r²SCAN+rVV10 predicts that the etch step *HfF5 + *O + HF(g) + HF(g) → *HfF5-F + *O-H + HF(g) (HF splitting its H-F bond over HfF5 and O, with a second HF as the proton's relay) on fluorine-terminated m-HfO2(-111) with a F surface density of 18.3 nm⁻² (simulation cell with a 1.31 nm² cross-section parallel to the surface) (remark: not checked against measurements; other bonds change too; the product isn't quite the equation's; the surface is metastable, as it has a lower form) has an energy change of reaction, separated reactants to products after desorption of 0.06 eV, an E(adsorbed products) − E(separated reactants) of -0.47 eV and a desorption energy (E_des) of the gas-phase product of 0.53 eV.
rev-vdW-DF2 predicts that CH3COOH adsorbed on bare Mo(110) (adsorbed without dissociation, 0.89/nm²) (remark: the same calculation in r2SCAN+rVV10 missed its lab check) has an Ead (negative values indicate attraction to the surface) of -1.71 eV.
rev-vdW-DF2 gives the reaction hfac* + N2H4* → Hhfac* + NH2NH* on Ru(0001) (Hhfac: hexafluoroacetylacetone (enol), hfac: hexafluoroacetylacetonate) (remark: not checked against measurements) a reaction energy with each species adsorbed separately of -0.27 eV.
r²SCAN on r²SCAN+rVV10 geometries gives a surface W atom (bonded to H and 10 W, and to C of the adsorbate; level with the adsorbate-free surface's top heavy atom) beside reacted SiH(NMe2)3 (split into C6H18N3Si (on W) and H (on W)) on uncovered (110) face of tungsten (surface coverage 0.88 nm⁻²) (remark: other products may be lower) a W Bader charge (ground state) of 0.23 e and a Bader charge of W with the core hole (hole charge included) of -0.34 e.
optB86b-vdW on r²SCAN geometries predicts that vacancy-mediated Co diffusion in Ti3SiC2 (#194) (substituting for Si, as a complex with a vacant Si site) has a magnetic moment of Co at the transition state of 0.0 Bohr magnetons.
HSE06 on r²SCAN geometries predicts that an O atom (bonded to 3 In; 3.55 Å from the defect) at an O vacancy (charge 0; the missing O was bonded to 3 In; nearest metals In at 1.9 Å, In at 2.5 Å, In at 2.5 Å, In at 3.1 Å and In at 3.3 Å) in amorphous In-Zn oxide (In:Zn = 5:1) (remark: such values missed their lab check; a learned potential made the glass; it may ionize in a larger cell) has a ¹⁷O quadrupole coupling constant (C_Q) of 3.84 MHz.
PBEsol on r²SCAN+rVV10 geometries predicts that a free-standing (011) film of 8 cation layers cut from monoclinic (P21/c) ZrO2 (with 1 × (O replaced by 2 F) on each face per 38 Å² cell) (remark: not checked against measurements) has a surface formation energy (mean of both faces, relative to the crystal and free HF and H2O at 0 K) of 0.22 J/m^2, an excess energy over the bulk monoclinic (P21/c) polymorph and free HF and H2O molecules at 0 K of 64.9 meV per cation, a reaction energy relative to the bare film per O replaced by 2 F, consuming HF and releasing H2O (negative if favorable) of -3.009 eV and a size of the vacuum-level shift from one face to the other of 0.00 eV.
HSE06 on r²SCAN geometries predicts that a Ga atom (bonded to 5 O at 1.88 to 1.97 Å) in amorphous Ga2O3 (defect-free, quenched sample 2) (remark: such values missed their lab check; a learned potential made the glass) has a C_Q (e²qQ/h) of ⁷¹Ga of 21.4 MHz.
RPBE gives Si (Fd-3m) (in biaxial tension in (100), equal strains in the plane, free along its normal) (remark: not checked against measurements) an ideal biaxial strength (first maximum of the true stress) of 14.5 GPa and a biaxial engineering strain at peak stress of 16 %.
rev-vdW-DF2 gives the reaction MoI2* + H* → MoI* + HI* on Si-terminated Mo3Si(110) (remark: this method puts whole depositions too far uphill) a reaction energy with each species adsorbed separately of 1.46 eV.
HSE06 on r²SCAN geometries gives an In atom (bonded to 5 O at 2.10 to 2.17 Å) in amorphous InGaZnO4 of low density (5.53 g/cm³) (defect-free, quenched sample 2) (remark: such values missed their lab check, which had only other elements; a learned potential made the glass; the sign means little, as η is near 1) a ¹¹⁵In nuclear quadrupole coupling constant (C_Q) of 228 MHz.
r²SCAN+rVV10//rev-vdW-DF2 predicts that RuH2(PF3)3(a) → RuH(PF3)3(a) + H(a) on the Al-terminated (100) face of RuAl (remark: the same calculation in rev-vdW-DF2 missed its lab check) has an activation energy from the adsorbed reactant of 0.16 eV.